Task: estimate the r²SCAN result for monoclinic BiCl₃KNO₃ (No. 14).
Answer: mean Bader basin volume (K) 21.4 Å³, mean Bader basin volume (Bi) 19.5 Å³, mean Bader basin volume (N) 5.8 Å³, mean Bader basin volume (Cl) 30.9 Å³ and mean Bader basin volume (O) 15.3 Å³